DFT results

formula	method	remark	result
AlSb/GaAs0.1875Sb0.8125 on GaSb(001)	HSE06 + SOC	-	ΔE_c (second layer relative to the first layer) -0.674 eV; ΔE_v (first layer relative to the second layer) -0.411 eV; calculated E_g(first layer) 1.456 eV; calculated E_g(second layer) 0.371 eV
In0.1875Al0.0625Ga0.75Sb/AlSb on GaSb(001)	HSE06 + SOC	-	ΔE_c (second layer relative to the first layer) 0.462 eV; ΔE_v (first layer relative to the second layer) 0.480 eV; calculated E_g(first layer) 0.514 eV; calculated E_g(second layer) 1.456 eV
AlAs1−xPx (x = 0.8125)/InxGa1−xP (x = 0.125) heterostructure on GaP(001)	HSE06 + SOC	-	ΔE_c (second layer relative to the first layer) 0.563 eV; ΔE_v (first layer relative to the second layer) -0.486 eV; calculated E_g(first layer) 2.029 eV; calculated E_g(second layer) 2.106 eV
AlxGa1−xN (x = 0.0625)/AlxGa1−xN (x = 0.1875) heterostructure on GaN(0001)	HSE06 + SOC	-	ΔE_c (second layer relative to the first layer) 0.130 eV; calculated E_g(first layer) 3.346 eV; calculated E_g(second layer) 3.572 eV
K0.5Na0.5Ta0.5Nb0.5O3/LaxY1−xScO3 (x = 0.5) heterostructure on KSbO3(001)	a dielectric-dependent hybrid + SOC	this method failed a lab check: barrier for electrons	ΔE_c (second layer relative to the first layer) 2.894 eV
β-Ga2O3/β-(AlxIn1−x)2O3 (x = 0.75) heterostructure on β-Al1.5In0.5O3(010)	a dielectric-dependent hybrid + SOC	-	ΔE_c (second layer relative to the first layer) 0.811 eV; calculated E_g(first layer) 5.055 eV; calculated E_g(second layer) 6.116 eV
InxGa1−xAs (x = 0.25)/GaAs heterostructure on GaAs(001)	HSE06 + SOC	-	ΔE_c (second layer relative to the first layer) 0.242 eV; ΔE_v (first layer relative to the second layer) 0.113 eV; calculated E_g(first layer) 0.950 eV; calculated E_g(second layer) 1.304 eV
InxAl1−xSb (x = 0.0625)/InAs1−xSbx (x = 0.125) heterostructure on GaSb(001)	HSE06 + SOC	-	ΔE_c (second layer relative to the first layer) -1.376 eV; ΔE_v (first layer relative to the second layer) 0.109 eV; calculated E_g(first layer) 1.402 eV; calculated E_g(second layer) 0.135 eV
PbZr0.25Sn0.75O3/LaInO3 on LaInO3(001)	a dielectric-dependent hybrid + SOC	this method failed a lab check: barrier for electrons	ΔE_c (second layer relative to the first layer) 0.915 eV
InxGa1−xSb (x = 0.4375)/InxAl1−xSb (x = 0.3125) heterostructure on In0.4375Ga0.5625Sb(001)	HSE06 + SOC	-	ΔE_c (second layer relative to the first layer) 0.791 eV; ΔE_v (first layer relative to the second layer) 0.289 eV; calculated E_g(first layer) 0.236 eV; calculated E_g(second layer) 1.316 eV
InAs0.125P0.875/In0.5Ga0.5As on InP(001)	HSE06 + SOC	-	ΔE_c (second layer relative to the first layer) -0.233 eV; ΔE_v (first layer relative to the second layer) -0.350 eV; calculated E_g(first layer) 1.234 eV; calculated E_g(second layer) 0.652 eV
CaSnO3/LaGaO3 heterostructure on LSAT(001)	a dielectric-dependent hybrid + SOC	this method failed a lab check: barrier for electrons	ΔE_c (second layer relative to the first layer) 1.272 eV
GaAs1−xPx (x = 0.875)/AlAs1−xPx (x = 0.875) heterostructure on AlP(001)	HSE06 + SOC	-	ΔE_c (second layer relative to the first layer) -0.601 eV; ΔE_v (first layer relative to the second layer) 0.580 eV; calculated E_g(first layer) 2.147 eV; calculated E_g(second layer) 2.126 eV
GaAs1−xSbx (x = 0.4375)/InxGa1−xP (x = 0.9375) heterostructure on InP(110)	HSE06 + SOC	-	ΔE_c (second layer relative to the first layer) -0.094 eV; ΔE_v (first layer relative to the second layer) 0.792 eV; calculated E_g(first layer) 0.653 eV; calculated E_g(second layer) 1.351 eV
BaTiO3/BaSnO3 heterostructure on Sr0.5Pb0.5Zr0.5Hf0.5O3(001)	a dielectric-dependent hybrid + SOC	this method failed a lab check: barrier for electrons	ΔE_c (second layer relative to the first layer) -0.744 eV
In0.3125Al0.6875As0.375Sb0.625/AlAs0.125Sb0.875 on GaSb(001)	HSE06 + SOC	-	ΔE_c (second layer relative to the first layer) 0.197 eV; ΔE_v (first layer relative to the second layer) 0.019 eV; calculated E_g(first layer) 1.292 eV; calculated E_g(second layer) 1.508 eV
InAs1−xPx (x = 0.5)/In0.5Al0.125Ga0.375As heterostructure on InP(001)	HSE06 + SOC	-	ΔE_c (second layer relative to the first layer) 0.055 eV; ΔE_v (first layer relative to the second layer) -0.065 eV; calculated E_g(first layer) 0.834 eV; calculated E_g(second layer) 0.825 eV
In0.375Al0.625As0.75P0.25/InP heterostructure on AlAs0.625Sb0.375(110)	HSE06 + SOC	-	ΔE_c (second layer relative to the first layer) -0.399 eV; ΔE_v (first layer relative to the second layer) 0.071 eV; calculated E_g(first layer) 1.734 eV; calculated E_g(second layer) 1.406 eV
AgTaxSb1−xO3 (x = 0.25)/YScO3 heterostructure on KTaO3(001)	a dielectric-dependent hybrid + SOC	this method failed a lab check: barrier for electrons	ΔE_c (second layer relative to the first layer) 4.134 eV
Hg0.5Zn0.3125Mg0.1875Se/Cd0.875Mg0.125S0.25Se0.75 heterostructure on ZnTe(110)	HSE06 + SOC	-	ΔE_c (second layer relative to the first layer) 0.477 eV; ΔE_v (first layer relative to the second layer) 0.323 eV; calculated E_g(first layer) 0.880 eV; calculated E_g(second layer) 1.680 eV
ZnS1−xTex (x = 0.5)/MgS1−xTex (x = 0.125) heterostructure on ZnSe(001)	HSE06 + SOC	-	ΔE_c (second layer relative to the first layer) 0.104 eV; ΔE_v (first layer relative to the second layer) 1.144 eV; calculated E_g(first layer) 2.149 eV; calculated E_g(second layer) 3.397 eV
β-(AlxGa1−x)2O3 (x = 0.375)/β-Al0.5In0.25Ga1.25O3 heterostructure on β-Al0.25Ga1.75O3(−201)	a dielectric-dependent hybrid + SOC	-	ΔE_c (second layer relative to the first layer) -0.343 eV; calculated E_g(first layer) 5.817 eV; calculated E_g(second layer) 5.229 eV
GaAs/GaAs1−xPx (x = 0.625) heterostructure on In0.3125Al0.6875P(110)	HSE06 + SOC	-	ΔE_c (second layer relative to the first layer) 0.176 eV; ΔE_v (first layer relative to the second layer) 0.312 eV; calculated E_g(first layer) 1.381 eV; calculated E_g(second layer) 1.869 eV
InAs1−xSbx (x = 0.1875)/AlxGa1−xSb (x = 0.9375) heterostructure on In0.125Ga0.875Sb(001)	HSE06 + SOC	-	ΔE_c (second layer relative to the first layer) 1.405 eV; ΔE_v (first layer relative to the second layer) -0.010 eV; calculated E_g(first layer) 0.108 eV; calculated E_g(second layer) 1.503 eV
InP/In0.625Ga0.375As0.75P0.25 on InP(001)	HSE06 + SOC	-	ΔE_c (second layer relative to the first layer) -0.255 eV; ΔE_v (first layer relative to the second layer) -0.365 eV; calculated E_g(first layer) 1.384 eV; calculated E_g(second layer) 0.764 eV
GaN/In0.1875Ga0.8125N on GaN(10−10)	HSE06 + SOC	-	ΔE_c (second layer relative to the first layer) -0.484 eV; calculated E_g(first layer) 3.222 eV; calculated E_g(second layer) 2.484 eV
In0.4375Ga0.5625As0.1875Sb0.8125/Al0.6875Ga0.3125As0.25Sb0.75 heterostructure on InAs(110)	HSE06 + SOC	-	ΔE_c (second layer relative to the first layer) 0.574 eV; ΔE_v (first layer relative to the second layer) 0.458 eV; calculated E_g(first layer) 0.298 eV; calculated E_g(second layer) 1.330 eV
AlSb/Al0.25Ga0.75As0.0625Sb0.9375 heterostructure on GaSb(001)	HSE06 + SOC	-	ΔE_c (second layer relative to the first layer) -0.321 eV; ΔE_v (first layer relative to the second layer) -0.309 eV; calculated E_g(first layer) 1.456 eV; calculated E_g(second layer) 0.827 eV
Al0.0625Ga0.9375As0.1875Sb0.8125/InAs heterostructure on InAs(001)	HSE06 + SOC	-	ΔE_c (second layer relative to the first layer) -0.708 eV; ΔE_v (first layer relative to the second layer) 0.508 eV; calculated E_g(first layer) 0.500 eV; calculated E_g(second layer) 0.300 eV
AlAs0.75P0.25/In0.25Ga0.75As0.3125P0.6875 on GaAs0.5P0.5(001)	HSE06 + SOC	-	ΔE_c (second layer relative to the first layer) 0.340 eV; ΔE_v (first layer relative to the second layer) -0.386 eV; calculated E_g(first layer) 1.883 eV; calculated E_g(second layer) 1.837 eV
InP/InxAl1−xAs (x = 0.6875) heterostructure on In0.6875Al0.3125As(001)	HSE06 + SOC	-	ΔE_c (second layer relative to the first layer) -0.050 eV; ΔE_v (first layer relative to the second layer) -0.228 eV; calculated E_g(first layer) 1.259 eV; calculated E_g(second layer) 0.980 eV
InxGa1−xAs (x = 0.1875)/InxGa1−xP (x = 0.9375) heterostructure on InP(001)	HSE06 + SOC	-	ΔE_c (second layer relative to the first layer) 0.219 eV; ΔE_v (first layer relative to the second layer) 0.519 eV; calculated E_g(first layer) 0.626 eV; calculated E_g(second layer) 1.365 eV